Calculated properties

alpha-cristobalite SiO2 (101) surface carrying 4.9 × 10¹⁴ single silanols/cm², band of the Si-O stretch of OH bonded to Si (mixed with the motion of the slab's own bonds; the higher in wavenumber of 2 such; one mode per cell) at the reacting site before the step O-HfCl3* + H2O → O-HfCl2(OH)* + HCl (earlier: HfCl4 binds at O-H and loses Cl as HCl), A_cell = 1.6 nm²
functional: rev-vdW-DF2
remark: such values missed their lab check in r2SCAN+rVV10
harmonic frequency ω: 961 cm^-1